formula	space group	system	method	remark	result
Mn2Ag2AsS6	C2/m	(110) surface, 15.2 Å film	PBEsol	not the ground state	magnetization M 0.5 μB per atom
Sc2Ti2Sn2N	I4/mmm, #139	(001) surface plane, film thickness 7.4 Å	PBEsol	-	calculated band gap 0.0 eV
NiSO4	Cmcm, #63	neutral Ni self-interstitial (Ni_i), calculated in a cell of 36 atoms	HSE06	not the ground state	total spin magnetic moment of the cell 12 μ_B
InCr4NiSe8	F-43m, #216	neutral In self-interstitial (In_i), calculated in a cell of 28 atoms	v2-sregTM	doubtful	DOS within ~0.4 eV of E_F 0.305 states/eV per atom; spin polarisation near the Fermi level 39.51 %; total spin magnetic moment of the cell 24.12 μ_B; largest local magnetic moment (spin contribution) 3.050 μ_B